We ran HSE06 ΔSCF on HSE06+D3(BJ) geometries on an O atom (bonded to 3 Al at 1.72 to 1.82 Å; 2.4 Å from the defect's centre; 2.6 Å into the amorphous Al2O3 from the interface) at an O dangling bond (backed by one Al) (charge -1; 1.3 Å into the amorphous Al2O3 from the interface) in a stack of a-Al2O3/1L-MoS2 heterostructure (remark: atoms' shifts narrowly missed their lab check; one small model of the interface) and found that its change in the same atom's O 1s binding energy on introducing the defect is -1.70 eV.
When an O atom (of a hydroxyl; neighbours Ga at 1.87 Å (which has 4 O), In at 2.27 Å (5 O); H at 0.993 Å; 0.99 Å from the defect) at an O vacancy holding two H (charge +2; as one H on metal and a hydroxyl; the missing O was bonded to 3 In and 1 Ga; nearest metals In at 2.1 Å, In at 2.2 Å, Ga at 2.3 Å, In at 2.4 Å and Ga at 3.4 Å) in glassy InGaZnO4 is calculated with HSE06 ΔSCF on r2SCAN geometries (remark: a learned potential made the glass; without the cell's charged background, about 0.2 eV higher per unit of positive charge), the ΔBE(O 1s) relative to the O mean in the defect-free film is 1.32 eV.